| Formula | Symmetry | Case | Theory | Remark | Result |
|---|---|---|---|---|---|
| germania | Ima2 | uniaxial strain ε = -1% along [100] | r2SCAN meta-GGA | doubtful: two programs disagree under PBEsol | cell length a 10.79 Å; nearest-neighbor distance averaged over all atoms 1.735 Å; min. Ge–1NN distance 1.726 Å; first-shell Ge bond distance (max.) 1.751 Å |
| CMoV | I-42d | with the lattice vectors of TiVC | r2SCAN meta-GGA | - | nearest-neighbor distance averaged over all atoms 2.026 Å; average Mo-site bond length (3 nearest neighbors) 2.091 Å |